Calculated properties

Compound  Symmetry  Case  Method  Remark  Result
monoclinic PtTi2S4Se2  Cm, No. 8  -  RPA@r2SCAN  -  heat of formation -1.04 eV atom⁻¹
tetragonal Hf5N4  I4/m, No. 87  (100)-oriented surface, 14.2 Å slab  DFT-r2SCAN  -  specific surface energy 2.27 J/m^2
VWRu6  P-6m2  -  DFT-r2SCAN  -  density of electronic states g(E) within roughly 0.4 eV on either side of the Fermi level 1.131 states/eV per atom
CaMgAuIn  C2/m  (110) surface, 12.4 Å film  rMS-RPBEl  doubtful: it includes the strain energy of another functional's geometry  specific surface energy 0.92 J/m^2
orthorhombic GaAu5Sc6  Cmmm, No. 65  (010)-oriented surface, 14.3 Å slab  HISS  doubtful: it includes the strain energy of another functional's geometry  specific surface energy 1.21 J/m^2
tetragonal Co4MgGe6  I-42m, No. 121  (001)-oriented surface, 12.9 Å slab  vdW-DF3-opt2  -  electron work function 5.10 eV
BeCdSe2  P-4m2  neutral Be interstitial, 32-atom cell  DFT-r2SCAN  -  maximum host-atom displacement 2.610 angstrom
cubic MoWTa2  F-43m, No. 216  -  DFT-PBEsol  -  density of electronic states g(E) within roughly 0.4 eV on either side of the Fermi level 0.708 states/eV per atom
hexagonal Zn3Rh2Y  P6/mmm, No. 191  Al substituting for Zn (AlZn), 1/18 substitution  DFT-r2SCAN  -  energy of substitution -0.74 eV
Ga3AlP2Sb2  C2  Ge substituting for P, 1 in 8  DFT-PBEsol  -  energy of substitution 1.24 eV
monoclinic Nb6C5  C2/m  Cd substituting for Nb (site 2 of 2), 1 in 18  r2SCAN+SOC  doubtful: it includes the strain energy of another functional's geometry  energy of substitution 4.39 eV
Cs2BrClF2  I4mm  neutral Cs vacancy (site 1 of 2), 30-atom cell  DFT-HSE06  doubtful: the run may have ended in a false, metastable or unconverged electronic or spin state  calculated largest spacing between adjacent energy levels near the Fermi level 4.116 eV; calculated highest occupied to lowest unoccupied eigenvalue gap 0.000 eV; maximum site-projected spin moment 0.093 Bohr magnetons
tetragonal CoIr8  I4/mmm, No. 139  -  DFT-PBEsol  -  density of electronic states g(E) within roughly 0.4 eV on either side of the Fermi level 1.035 states/eV per atom
tetragonal Ga2Ag2Ca  P4/nmm, No. 129  (100)-oriented surface, 4.3 Å slab  DFT-HSE06  -  calculated energy gap 0.00 eV
triclinic Sn4GeSSe9  P1, No. 1  neutral native S interstitial (S_i), supercell size: 30 atoms, reference: pure elements  HSE06+D3(BJ)  doubtful: it includes the strain energy of another functional's geometry  energy of formation 0.49 eV
trigonal Rb2FrBr3  P-3m1, No. 164  (10-10)-oriented surface, 12.8 Å slab  DFT-HSE06  -  calculated direct gap E_g,dir 3.887 eV
tetragonal Al4Pd5Mg  P4/mmm, No. 123  -  rev-vdW-DF2  -  density of electronic states g(E) within roughly 0.2 eV on either side of the Fermi level 0.351 states/eV per atom
Sc3O  P6322  (11-20) surface, 11.1 Å film  DFT-HSE06  -  electron work function 2.91 eV
La2Y3SbO8I2  I4mm  -  DFT-HSE06  -  mixing enthalpy with respect to P4/mmm LaY2O4I and P4/mmm LaSb2O4I -35.62 meV/atom
orthorhombic Al4Ni2ScCa  Amm2, No. 38  Cd substituting for Ca (CdCa), 1/4 substitution  DFT (LDA)  -  density of electronic states g(E) within roughly 0.4 eV on either side of the Fermi level 0.484 states/eV per atom
tetragonal Sn4Zn3AgBa2  P-4m2, No. 115  neutral Sn-on-Zn antisite (SnZn) (4-fold site), supercell of 30 atoms  DFT-PBEsol  -  density of electronic states g(E) within roughly 0.4 eV on either side of the Fermi level 0.321 states/eV per atom
trigonal Mo2W3NbC3  P3m1, No. 156  Ti substituting for Nb (TiNb), 1/4 substitution  DFT-PBEsol  -  energy of substitution -0.64 eV
triclinic vanadium(IV) oxide  P-1, No. 2  (010)-oriented surface, 15.0 Å slab  DFT-r2SCAN  -  magnetization M 0.33 μ_B/atom
rhombohedral PtRu  R-3m, No. 166  (10-11)-oriented surface, 9.3 Å slab  DFT-r2SCAN  -  specific surface energy 2.38 J/m^2
Hf2C  R-3m  (10-11) surface, 11.1 Å film  DFT (LDA)  -  electron work function 3.55 eV
trigonal Mg5SrP4  P-3m1, No. 164  -  DFT-HSE06  -  average electron effective mass 0.49 m_e
triclinic KC2N5H4O6  P1, No. 1  -  DFT (LDA)  doubtful  average electron effective mass 4.22 m_e
orthorhombic ZnMgGeO4  Imma, No. 74  -  SevenNet-l3i5 (machine-learned potential)  -  heat of formation -1.91 eV atom⁻¹
post-perovskite magnesium metagermanate  Cmcm, No. 63  Pt substituting for Ge (PtGe), 1/6 substitution  DFT-PBEsol  -  energy of substitution 3.35 eV
PbTe2  Pa-3  -  PET-OMat-S (machine-learned potential)  -  cell volume per atom 39.4 Å³ per atom
Co6HfTi2Si6  Fmmm  -  DFT-HSE06  doubtful: it includes the strain energy of another functional's geometry  heat of formation -0.51 eV atom⁻¹
Ta6Ga5  P63/mmc  Al substituting for Ga (next to 8 Ta), 1 in 20  PET-OMAD-S (machine-learned potential)  -  energy of substitution 0.21 eV